Computed values

When one palladium atom incorporated substitutionally on the titanium sublattice 1.3 Å beneath the C49-TiSi$_{2}$(021) surface terminated by silicon (a < c < b setting, Pd displaced off-site) is calculated with rev-vdW-DF2 (remark: the real surface would probably be partly covered by its own adatoms), the height of Pd above the clean surface's top atoms is -0.23 Å, the displacement of Pd from the lattice site is 1.28 Å, the distance from Pd to the nearest Si is 2.39 Å, the Bader charge of Pd is -0.63 e and the largest displacement of a host atom is 0.91 Å.